| crystal | case | functional | remark | domain wall formation energy (< 0 when stripe domains are lower in energy) [meV/Å] | maximum polar displacement between domain walls normalized to the single-domain value |
|---|---|---|---|---|---|
| electrically neutral 180° domain boundary in monolayer SnGeTe2 (SnS type) whose upper half holds Ge and Te and lower half Sn and Te | started between two rows, two walls per 6 cells | GGA-PBEsol | not checked against measurements; the wall may be at a saddle, and functionals differ widely | 16.25 | 0.65 |